According to PBE+D3(BJ), the (110) surface plane of SrCa2F6 (space group Immm, No. 71) (slab thickness = 13.0 Å) has an ionization energy of 7.85 eV.

According to GGA-PBE, an ultrathin sheet of ordered Sn0.5Ge0.5Se (remark: doubtful) has an ionization energy of 4.33 eV.

According to GGA-PBEsol, the (11-20) surface plane of ordered Ga0.75Al0.25Sb (space group P3m1, No. 156) (slab thickness = 6.5 Å) has an ionization energy of 4.99 eV.

At the revPBE level, the (11-20) surface plane of InBPAs (space group P3m1, No. 156) (slab thickness = 5.6 Å) shows an ionization energy of 4.73 eV.

At the revPBE level, the (11-20) surface of GaInAsSb (space group P3m1) (8.7 Å film) shows an ionization energy of 4.82 eV.

At the PBE0@PBE level, the (0001) surface plane of beta-silicon nitride (space group P6_3/m, No. 176) (slab thickness = 5.8 Å) shows an ionization energy of 7.45 eV.

At the HSE06@PBE level, a sheet of Bi2SeTe2 (space group R3m) (2 layers) (remark: doubtful) shows an ionization energy of 5.85 eV.

According to r²SCAN+rVV10, the (11-20) surface of MgCdS2 (space group P3m1) (8.1 Å film) has an ionization energy of 6.61 eV.